First-principles data

wurtzite AlN (space group P63mc), Sc on Al's site next to interstitial N, charge +2, spin 1/2, about Cs symmetry, nucleus: Al with 4 N at 1.85 to 1.95 Å, 4.49 Å from the atom with the most spin, mean of 2 alike by DFT-HSE06 (remark: the isotropic part lacks core polarization) → principal ²⁷Al hyperfine coupling of smallest magnitude 1.84 MHz, aluminum-27 A-tensor principal value ranked second by magnitude 1.97 MHz, largest-magnitude principal component of A(²⁷Al) 3.44 MHz